Calculated properties

We ran r²SCAN-D4/SMD//B3LYP-D4 with 12 explicit outer waters on the aqueous protolysis reaction [Ce(HO2)(H2O)7]³⁺ ⇄ [Ce(O2)(H2O)7]²⁺ + H⁺ (ligand, in any protonation state: peroxide) (remark: the same calculation in ωB97M-V/SMD missed its lab check; the method's mean absolute error on like measurements is 2.6 log units) and found that its dissociation constant (pKa, 25 °C) is -4.2.
We ran ωB97M-V/C-PCM//B3LYP-D4 with no outer waters and a literature proton hydration energy on [Zr(C3H2O4)2(H2O)4] = [Zr(C3H2O4)2(OH)(H2O)2]⁻ + H2O + H⁺ in water (ligand, in any protonation state: malonate) (remark: the same calculation in ωB97M-V/SMD missed its lab check) and found that its dissociation constant (pKa, 25 °C) is -5.2.
When the aqueous protolysis reaction [Fe(C3H4N2)2(H2O)4]³⁺ ⇄ [Fe(C3H4N2)2(OH)(H2O)3]²⁺ + H⁺ (ligand, in any protonation state: imidazole) is calculated with ωB97M-V/C-PCM//B3LYP-D4 with no outer waters and a literature proton hydration energy (remark: the same calculation in ωB97M-V/SMD missed its lab check), the dissociation constant (pKa, 25 °C) is -10.1.
We ran PBE0-D3(BJ)/SMD//B3LYP-D4 with no outer waters and a literature proton hydration energy on the aqueous equilibrium [Pt(C3H2O4)(H2O)2] ⇌ [Pt(C3H2O4)(OH)(H2O)]⁻ + H⁺ (ligand, in any protonation state: malonate) (remark: the same calculation in ωB97M-V/SMD missed its lab check; the method's mean absolute error on like measurements is 4.1 log units; a structure keeps a stray imaginary mode) and found that its dissociation constant (pKa, 25 °C) is 5.5.
We ran ωB97M-V/C-PCM//B3LYP-D4 with no outer waters and a literature proton hydration energy on the dissociation of [Ag(NO3)(H2O)3] into [Ag(NO3)(OH)]⁻, H⁺ and 2 H2O in water (ligand, in any protonation state: nitrate) (remark: the same calculation in ωB97M-V/SMD missed its lab check) and found that its dissociation constant (pKa, 25 °C) is 10.7.
When the dissociation of aqueous [Au(C5H7O2)(H2O)3]²⁺ into [Au(C5H7O2)(OH)(H2O)2]⁺ and H⁺ (ligand, in any protonation state: acetylacetonate) is calculated with r²SCAN-D4/SMD//B3LYP-D4 with no outer waters and a literature proton hydration energy (remark: the same calculation in ωB97M-V/SMD missed its lab check; the method's mean absolute error on like measurements is 4.0 log units; a structure keeps a stray imaginary mode), the dissociation constant (pKa, 25 °C) is -9.2.
When [Hg(C2HO4)(H2O)5]⁺(aq) ⇌ [Hg(C2O4)(H2O)3](aq) + 2 H2O + H⁺(aq) (ligand, in any protonation state: oxalate) is calculated with ωB97M-V/SMD//B3LYP-D4 with no outer waters and a literature proton hydration energy (remark: this method missed its lab check; the method's mean absolute error on like measurements is 4.1 log units), the dissociation constant (pKa, 25 °C) is -2.6 and the Δ_rG° at 25 °C is -15.0 kJ mol⁻¹.
When the aqueous protolysis reaction [Co(C2H8N2)(H2O)4]³⁺ ⇄ [Co(C2H8N2)(OH)(H2O)3]²⁺ + H⁺ (ligand, in any protonation state: ethylenediamine) is calculated with ωB97M-V/C-PCM//B3LYP-D4 with no outer waters and a literature proton hydration energy (remark: the same calculation in ωB97M-V/SMD missed its lab check), the dissociation constant (pKa, 25 °C) is -9.8.
We ran r²SCAN-D4/SMD//B3LYP-D4 with 12 explicit outer waters on [MoO2(C2H3O2)(C2H4O2)(OH)(H2O)] = [MoO3(C2H3O2)(C2H4O2)]⁻ + H2O + H⁺ in water (ligand, in any protonation state: acetate) (remark: the same calculation in ωB97M-V/SMD missed its lab check; the method's mean absolute error on like measurements is 2.6 log units) and found that its dissociation constant (pKa, 25 °C) is -0.7.
When the aqueous equilibrium [Co(C3H4N2)2(H2O)4]²⁺ ⇌ [Co(C3H4N2)2(OH)(H2O)2]⁺ + H2O + H⁺ (ligand, in any protonation state: imidazole) is calculated with LC-ωPBE-D3(BJ)/SMD//B3LYP-D4 with no outer waters and a literature proton hydration energy (remark: the same calculation in ωB97M-V/SMD missed its lab check; the method's mean absolute error on like measurements is 4.1 log units), the dissociation constant (pKa, 25 °C) is 10.8.
When [Ag(C5H7O2)(H2O)2] = [Ag(C5H7O2)(OH)]⁻ + H2O + H⁺ in water (ligand, in any protonation state: acetylacetonate) is calculated with ωB97M-V/SMD//B3LYP-D4 with 12 explicit outer waters (remark: this method missed its lab check; the method's mean absolute error on like measurements is 1.6 log units), the dissociation constant (pKa, 25 °C) is 10.6 and the Δ_rG° at 25 °C is 60.4 kJ mol⁻¹.
We ran ωB97M-V/SMD//B3LYP-D4 with 12 explicit outer waters on the acid dissociation [Ba(C4H4O6)(H2O)6] ⇌ [Ba(C4H4O6)(OH)(H2O)5]⁻ + H⁺ in water (ligand, in any protonation state: L-tartrate) (remark: this method missed its lab check; the method's mean absolute error on like measurements is 1.6 log units) and found that its dissociation constant (pKa, 25 °C) is 17.7 and its Δ_rG° at 25 °C is 101.3 kJ mol⁻¹.
We ran PBE0-D3(BJ)/SMD//B3LYP-D4 with no outer waters and a literature proton hydration energy on the acid dissociation [Sn(NO3)(H2O)3]⁺(aq) ⇌ [Sn(NO3)(OH)(H2O)](aq) + H2O + H⁺(aq) (ligand, in any protonation state: nitrate) (remark: the same calculation in ωB97M-V/SMD missed its lab check; the method's mean absolute error on like measurements is 4.1 log units) and found that its dissociation constant (pKa, 25 °C) is 0.8.
When the dissociation of aqueous [Sn(C6H5N3)(H2O)3]²⁺ into [Sn(C6H5N3)(OH)(H2O)2]⁺ and H⁺ (ligand, in any protonation state: benzotriazole) is calculated with ωB97M-V/SMD//B3LYP-D4 with 12 explicit outer waters plus a DLPNO-CCSD(T) correction found without them (remark: the same calculation in ωB97M-V/SMD missed its lab check; the method's mean absolute error on like measurements is 1.9 log units), the dissociation constant (pKa, 25 °C) is 3.7.